An O atom (bonded to C, and to Al of the surface; accepting an H bond from O) of intact adsorbed acetic acid on hydroxylated α-Al2O3(1-102), with 4.1 terminal OH and 4.1 bridging OH per nm² (coverage 0.82 per nm²) was studied in PBEsol ΔSCF on r2SCAN+rVV10 geometries (remark: not checked against measurements; a bond of the surface opens), where its core-level O 1s binding-energy shift (relative to O bonded to C in gaseous AcOH) equals -1.76 eV.

The Na_Cu-Zn_Cu associate in cuprite Cu2O (charge +1, atom: O with 1 Zn at 1.83 Å, 2 Cu at 1.83 Å and 1 Na at 2.12 Å, 1.8 Å from the defect) was studied in HSE06 ΔSCF on r2SCAN geometries (remark: such values missed their lab check), where its core-level O 1s binding-energy shift (relative to the perfect crystal) equals 0.18 eV.